Within r²SCAN+rVV10, PdLa₅Se₄ in I4/mmm, No. 139 is found to have a 450 nm reflectance of 23 %, a 550 nm reflectance of 27 %, a 633 nm reflectance of 24 % and a 650 nm reflectance of 26 %. Within DFT-r2SCAN, alpha′-InAg₃ is found to have a 450 nm reflectance of 68 %, a 550 nm reflectance of 85 %, a 633 nm reflectance of 86 % and a 650 nm reflectance of 87 %. AlAuNi₂ in P4/mmm, No. 123 was studied in DFT-r2SCAN, where its 450 nm reflectance equals 55 %, its 550 nm reflectance equals 60 %, its 633 nm reflectance equals 63 % and its 650 nm reflectance equals 64 %. Te₂Se in P6₃/mmc, No. 194 was studied in r²SCAN+rVV10, where its 450 nm reflectance equals 78 %, its 550 nm reflectance equals 81 %, its 633 nm reflectance equals 82 % and its 650 nm reflectance equals 82 %. Nb₂Ta₈Zr in C2/m, No. 12 was studied in DFT-r2SCAN, where its 450 nm reflectance equals 44 %, its 550 nm reflectance equals 40 %, its 633 nm reflectance equals 56 % and its 650 nm reflectance equals 61 %. Ba₂GeBi₅ in I4mm, No. 107 was studied in r²SCAN+rVV10, where its 450 nm reflectance equals 57 %, its 550 nm reflectance equals 61 %, its 633 nm reflectance equals 58 % and its 650 nm reflectance equals 58 %. PdCu5Si2 in Immm was studied in DFT-r2SCAN, where its 450 nm reflectance equals 48 %, its 550 nm reflectance equals 52 %, its 633 nm reflectance equals 63 % and its 650 nm reflectance equals 64 %. Within DFT-r2SCAN, PtIr₃Rh₁₂ in P4/mmm, No. 123 is found to have a 450 nm reflectance of 77 %, a 550 nm reflectance of 81 %, a 633 nm reflectance of 81 % and a 650 nm reflectance of 81 %.